Computed values

crystal  symmetry  system  theory  remark  result
bare amorphous InGaZnO4  -  surface In atom (bonded to 4 O, and to F of the adsorbate; 4.1 Å below the adsorbate-free surface's top heavy atom) beside reacted HF (split into F (on In and Zn) and H (on O)), coverage 0.86 per nm²  r2SCAN on r2SCAN+rVV10 geometries  one small patch, and a learned potential made the glass; other products may be lower  initial-state Bader charge of In (no core hole) 1.97 e; QTAIM charge of In in the presence of the core hole, including the hole's charge 2.37 e
bixbyite In₂O₃  Ia3̄  oxygen-hafnium pair (Oᵢ–Hf_In), charge +1, on the In site with 6 O at 2.13 to 2.23 Å  r²SCAN  -  q_Bader(In) for one atom 3.6 Å from the defect center 1.95 e; q_Bader(In) for one atom 3.9 Å from the defect center 1.94 e; q_Bader(O) for one atom 4.0 Å from the defect center -1.28 e; q_Bader(O) for one atom 5.2 Å from the defect center -1.27 e
bare NiSi(010), in the setting Pnma, whose b is the shortest axis  -  In atom (in CH3In; bonded to C, and to 2 Ni and 2 Si of the surface) of reacted InMe3 (split into CH3In (on Ni and Si) and 2 × CH3 (on Si)), coverage 0.89 per nm²  r2SCAN on r2SCAN+rVV10 geometries  the thin slab distorts; the surface is metastable, as it has a lower form; other products may be lower  initial-state Bader charge of In (no core hole) 0.71 e; QTAIM charge of In in the presence of the core hole, including the hole's charge 0.67 e; number of electrons gained by the adsorbate on core-hole formation from Bader analysis, which overestimates the charge transfer 1.03
In interstitial in a-InGaZnO₄  -  charge +3, mean over cells  r²SCAN  a learned potential made the glass  Bader charge of In at the highest-energy point of the migration path 1.93 e; transition-state total magnetic moment for migration 0 μ_B; NN distance of In (migration transition state, TS) 2.06 Å; transition-state strain energy of the glass matrix for migration 6.89 eV
Mo  Im3̄m  In on Mo's site at the coherent twin boundary on (112)  r²SCAN  -  QTAIM charge of In in the site adjacent to the fault plane -0.09 e; nearest-neighbour distance of In at the site closest to the fault plane 2.806 Å; Bader charge on In in the bulk-like region far from the fault -0.07 e; nearest-neighbor distance of In far from the fault 2.806 Å; relaxation volume at a bulk-like site far from the fault plane 4.0 Å³
InP  -  vacancy on the phosphorus sublattice, charge +3, atom: In with 3 P at 2.49 Å, 3.1 Å from the defect  r²SCAN  -  ground-state partial charge on indium from Bader analysis 0.76 e; defect-induced change in the Bader charge on indium -0.06 e
SiC  P63mc  In on Si's site at the single Shockley stacking fault (4,2) on (0001), 6H polytype, Zhdanov numbers counted towards the Si face, charge -1  r²SCAN  -  QTAIM charge of In in the site adjacent to the fault plane 1.24 e; nearest-neighbour distance of In at the site closest to the fault plane 2.121 Å; Bader charge on In in the bulk-like region far from the fault 1.24 e; nearest-neighbor distance of In far from the fault 2.123 Å
an extra In atom in hydrogenated amorphous silicon nitride (SiN:H) with 20% H  -  charge +3, mean over cells' lowest sites  r²SCAN  the glass is a bond-switching model; the guest binds to a flaw of the glass in some cells  atoms-in-molecules (AIM) charge on In 1.70 e; net spin magnetization 0 μ_B
CuAu-I ordered In₀.₅Ga₀.₅As  P4̄m2  copper at the gallium position, In and Ga in alternate (001) planes (the real alloy is mostly random), charge -2, atom: In with 4 As at 2.59 to 2.65 Å, 4.1 Å from the defect  r²SCAN  -  ground-state partial charge on indium from Bader analysis 0.69 e; defect-induced change in the Bader charge on indium -0.02 e
In adatom on free-standing N-doped monovacancy graphene, with the 3 atoms around the C vacancy replaced by N  -  where it lands  r2SCAN+rVV10  -  atoms-in-molecules (AIM) charge on In 0.71 e; atomic moment of indium by Hirshfeld analysis 0.00 μ_B; net spin magnetization 0 μ_B; nearest-neighbour In–N distance 2.34 Å
one In atom on free-standing monolayer 1T-SnS2 with one S vacancy in the upper face  -  where it lands from below  r2SCAN+rVV10  -  atoms-in-molecules (AIM) charge on In 0.71 e; atomic moment of indium by Hirshfeld analysis 0.02 μ_B; net spin magnetization 1 μ_B; nearest-neighbour In–S distance 2.80 Å
one In atom on free-standing pristine monolayer 1H-TaS2  -  where it lands  rev-vdW-DF2  -  atoms-in-molecules (AIM) charge on In 0.69 e; atomic moment of indium by Hirshfeld analysis 0.00 μ_B; net spin magnetization 0 μ_B; nearest-neighbour In–S distance 2.90 Å; nearest-neighbour In–Ta distance 3.75 Å